[LC-ωPBE-D3(BJ)/SMD//B3LYP-D4] reaction of the F⁻ anion with Si(GeH3)(OH)F–GeH3 (model compound for SiGe) that cleaves the Si–Ge linkage in water, microsolvated by 3 extra waters, 1 mol/L etchant, associative route (remark: this method missed its lab check; in ωB97M-V/SMD it lies below a neighboring minimum, so is no barrier from that side): Gibbs energy of the first transition state relative to the separated reactants (Si-F forms, 25 °C) = 24.6 kJ/mol
[HSE06 ΔSCF on r2SCAN geometries] amorphous In-Ga oxide (In:Ga = 1:2), O atom (of a hydroxyl; neighbours Ga at 1.88 Å (which has 5 O), Ga at 1.88 Å (5 O); H at 0.977 Å; 0.98 Å from the defect) at interstitial H (charge -1; as a hydroxyl; nearest metals Ga at 2.4 Å, Ga at 2.4 Å, Ga at 2.5 Å, In at 2.6 Å and Ga at 3.1 Å) (remark: a learned potential made the glass; metals trap two of the electrons, and in HSE06 such forms are almost never as stable as charge +1; includes a lasting rearrangement of the glass; without the cell's charged background, about 0.2 eV higher per unit of positive charge): core-level O 1s binding-energy shift (relative to its element's mean in the defect-free film) = 0.79 eV
[rev-vdW-DF2] Ru(hfac)2(CO)2 adsorbed on Ru(0001) precovered with 5.0 O per nm², 1.59 nm² cell, hfac: hexafluoroacetylacetonate: shortest bond from adsorbate Ru to surface Ru = 2.93 Å, shortest bond from adsorbate C to surface Ru = 1.93 Å, shortest bond from adsorbate O to surface Ru = 2.07 Å, shortest bond from adsorbate F to surface Ru = 2.37 Å, longest Ru-C bond length within the adsorbate = 2.12 Å, longest C-O bond length within the adsorbate = 1.40 Å
[PBEsol on HSE06 geometries] cubic indium phosphide (#216), phosphorus-site gallium, charge 0, spin 1, about C3v symmetry, nucleus: In with 1 Ga at 2.54 Å and 3 P at 2.57 Å, 2.54 Å from the atom with the most spin (remark: the ground state is unsure): net spin on the atom (in its Voronoi cell) = 0.007 electrons
[DD-PBE0 on HSE06 geometries] HfO2 (Pca21), C on O's site next to La on Hf's site, charge 0, spin 1/2, on the O site with 4 Hf at a mean 2.18 Å, about C1 symmetry, nucleus: La with 7 O at 2.28 to 2.77 Å and 1 C at 2.58 Å, part of the defect, 2.58 Å from the atom with the most spin (remark: the electron may be partly the host's own; the isotropic part lacks core polarization): isotropic ¹³⁹La hyperfine coupling a = -16.0 MHz, axial ¹³⁹La hyperfine coupling b (A∥ = a + 2b) = 7.48 MHz
[harmonic transition-state theory on r2SCAN+rVV10//rev-vdW-DF2] the reaction Ir(CH2CHCH2)3* → Ir(CH2CHCH2)2(CH2CHCH)* + H* on Ir(111) precovered with 5.6 CO per nm², 1.61 nm² cell (remark: the same calculation in rev-vdW-DF2 missed its lab check on clean surfaces' barriers; the barrier may be too high, as the path starts above the reactants' lowest state; any barrier to entering the layer is left out; may be too fast, as any rise to the separated fragments isn't counted): log10 of the reaction probability per collision from the gas (300 °C, if the layer doesn't block it) = 0.0
[DFT-HSE06] low quartz (silica), germanium–nitrogen complex (Ge_Si–N_O), global-minimum configuration found for each charge state (remark: the supercell may bias an open shell's anisotropy; its two charges lie on unlike sites or axes; not checked against measurements): transition level above the valence band top at a hydrostatic volume change of -1.5% (+1/0) = 1.173 eV, transition level above the valence band top at a hydrostatic volume change of +1.5% (+1/0) = 1.171 eV, transition level above the valence band top at -2% biaxial strain in the (001) plane (+1/0) = 1.201 eV, transition level above the valence band top at +2% biaxial strain in the (001) plane (+1/0) = 1.140 eV, transition level above the valence band top at -1% strain under uniaxial stress along [100] in the most favourable orientation (+1/0) = 1.182 eV, transition level above the valence band top at +1% strain under uniaxial stress along [100] in the most favourable orientation (+1/0) = 1.161 eV
[RPBE//rev-vdW-DF2] CH3CHCH2NCH3 adsorbed on Al/Cu-terminated θ-CuAl2(101) (remark: the same calculation in rev-vdW-DF2 missed its lab check; the surface itself rearranges): formation energy (against CH4(g), NH3(g) and H2(g)) = 4.47 eV
[r2SCAN+rVV10] ZrF4 in amorphous form, ligand transfer F* + Hhfac → hfac* + HF, which hands hfac to a top Zr atom (originally bonded to 6 F), 1.39 nm^2 surface supercell (remark: one site of one small amorphous model; the saddle may be that of another motion): O-Zr distance at the transition state (a bond that the reaction forms) = 2.16 Å, H-F distance at the transition state (a bond that the reaction forms) = 0.93 Å, H-O distance at the transition state (a bond that the reaction breaks) = 2.96 Å, lower bound on the transition state's imaginary frequency = 239 cm-1
[DFT-r2SCAN] amorphous indium gallium zinc oxide with an atomic ratio of In:Ga:Zn = 1:2:1, O atom (bonded to 2 In and 1 Ga; 2.50 Å from the defect) at interstitial H (charge +1; as a hydroxyl; nearest metals Zn at 2.3 Å, In at 2.4 Å, Ga at 2.6 Å, In at 2.6 Å and Ga at 2.8 Å) (remark: not checked against measurements; a learned potential made the glass; without the cell's charged background, about 0.2 eV higher per unit of positive charge; with the core hole its sign may differ): initial-state O 1s binding-energy shift (relative to its element's mean in the defect-free film) = -0.20 eV, initial-state O 1s binding-energy shift (relative to the same atom without the defect) = 0.05 eV
[ωB97M-V/SMD//B3LYP-D4] cleavage of the Hf-O bond in HfF3-OSi(OH)3 (a model cluster for Hf silicate) by aqueous H3PO4, extra explicit waters: 3, etchant: 1 M, path: new group binds to the metal first (remark: this method missed its lab check; includes the metal's uptake of water; the metal may hold too few waters; forms with a further bridge, which can be much lower, were left out): Gibbs energy of the first transition state relative to the separated reactants (Hf-O forms, 25 °C) = -54.1 kJ/mol, Gibbs energy of the first intermediate relative to the separated reactants (with the bond whole and a new group other than water on the metal, 25 °C) = -59.5 kJ/mol
[transition-state theory on r2SCAN+rVV10] Ge(111) with one H atom bonded to every first-layer Ge atom, reaction Ge-H* + ZnEt2 → Ge-ZnEt* + C2H6 (ligand exchange on a hydrogen-ended surface), periodic surface cell, 1.25 nm² (remark: not checked against measurements): log10 of the rate constant of crossing the barrier in s⁻¹ (from the adsorbed state, 300 °C) = 3.9, log10 of the rate constant of crossing the barrier in s⁻¹ (from the adsorbed state, 400 °C) = 5.2
[DD-RSH-CAM] alpha-quartz germanium dioxide (#152), argon interstitial defect (remark: the carriers may be the host's own; a lower state may be missing; this method missed its lab check): lowest stable charge = 0.00 e
[HSE06 + transition-state theory with r2SCAN prefactors] V_O + H, one H captured by an O vacancy, in amorphous InGaSnZnO (In:Ga:Sn:Zn = 2:1:1:2), per-site values, averaged (remark: a learned potential made the glass; not checked against measurements; in r2SCAN it would probably ionise first at some sites): log10 of the lowest-barrier hop's rate per second (charge +1, from H on metal to a hydroxyl, at 100 °C) = -3.4, log10 of the lowest-barrier hop's rate per second (charge +1, from H on metal to a hydroxyl, at 250 °C) = 1.3, log10 of the lowest-barrier hop's rate per second (charge +1, from H on metal to a hydroxyl, at 400 °C) = 3.9
[LAK on r2SCAN geometries] P-4m2 Si3Ge with 2.5×10²⁰ N atoms/cm³ occupying 2.08% of the Ge positions, ordered alloy, periodic neutral dopants, undoped r2SCAN lattice, site symmetry m, no SOC (remark: not checked against measurements; another form is close in energy, and other methods may prefer it): shift of the valence band edge on doping (aligned at the host's cores) = -0.008 eV, spectral weight kept by the valence band edge = 95 %, share of the valence band edge on N = 0.6 %, spin splitting of the valence band edge (minority minus majority) = -0.007 eV, shift of the conduction band edge on doping (aligned at the host's cores) = -0.030 eV, spectral weight kept by the conduction band edge = 61 %
[DFT-r2SCAN] InGaZnO4 (space group R3m) with 1.56% I substitution on the O sublattice (7.7×10²⁰ cm⁻³), separate Ga and Zn layers, neutral dopants (periodic supercell), site neighbored by 1 Ga and 3 Zn, pristine r2SCAN lattice, spin-orbit coupling excluded (remark: not checked against measurements): shift on doping of the lowest level into which the valence band edge splits = -0.196 eV, spectral weight of the lowest level into which the valence band edge splits = 25 %, shift on doping of the second-lowest level into which the valence band edge splits = 0.002 eV, spectral weight of the second-lowest level into which the valence band edge splits = 59 %